DFT results

Formula & Symmetry & Case & Theory & Result & experiment \\
\hline
Ga$_{4}$P$_{3}$As & P$\bar{4}$3m & on the lattice of Ga4P3Sb & SOGGA11-X & calculated minimum direct band gap 3.451 eV & - \\
Ga5PAs3Sb & R3m & +2.25% uniaxial strain along [11-20], other dimensions held & HISS & calculated minimum direct band gap 0.754 eV; strain energy E$_{s}$ 5.562 meV atom⁻¹; tension-positive uniaxial stress 3.337 GPa & - \\
γ-copper monoiodide & - & - & GW (G0W0@PBE) & calculated minimum direct band gap 2.151 eV & band gap = 3.1 eV (approximate value) \\
FrCsAt$_{2}$ & P4/mmm & +1.6% biaxial strain in the (001) plane, other dimensions held & r²SCAN+rVV10+SOC & calculated minimum direct band gap 2.500 eV & - \\
BaSc2Te4 & Cccm & on the lattice of BaIn2Te4 & HSE06 & calculated minimum direct band gap 2.350 eV & - \\
magnesium boronitride (Mg$_{3}$BN$_{3}$) & P6$_{3}$/mmc & -0.8% biaxial strain in the (10-10) plane & r²SCAN & calculated minimum direct band gap 1.734 eV & - \\
Al$_{2}$Se$_{5}$ & I4/m & +0.5% biaxial strain in the (001) plane & HSE06 & calculated minimum direct band gap 2.543 eV & - \\
In$_{2}$Al$_{3}$As$_{4}$Sb & Cm & - & HSE06 & calculated minimum direct band gap 1.462 eV & - \\
BeHgZnTe$_{3}$ & Imm2 & - & revPBE0 & calculated minimum direct band gap 2.260 eV & - \\
Li$_{3}$InAl$_{2}$Te$_{6}$ & I$\bar{4}$ & - & optB88-vdW & calculated minimum direct band gap 1.898 eV & - \\
wurtzite ZnO & P63mc & +4.5% shear strain between [0001] and [1-100] & HSEsol & calculated minimum direct band gap 2.337 eV & unstrained ZnO (P63mc): band gap = 3.2 eV (bulk) \\
MoSTe & Cm & -1.5% uniaxial strain along [010] & LDA & calculated minimum direct band gap 1.225 eV & - \\
Cs$_{3}$KH$_{4}$O$_{4}$ & P1 & - & HLE16 & calculated minimum direct band gap 5.699 eV & - \\
bismuthinite (Bi2S3) & Pnma & -2.4% uniaxial strain along [001] & HSE06+D3(BJ) & calculated minimum direct band gap 1.824 eV; strain energy E$_{s}$ 2.813 meV atom⁻¹; tension-positive uniaxial stress -1.602 GPa & Bi2S3 (Pnma): smallest direct gap = 1.7 eV (electrodeposited film) \\
Hf2N2S & Immm & -2.4% uniaxial strain along [010] & HSE06 & calculated minimum direct band gap 3.257 eV & - \\
Cs$_{3}$RbAu$_{2}$P$_{2}$ & Pm & -3% biaxial strain in the (001) plane & optB88-vdW & calculated minimum direct band gap 0.827 eV & - \\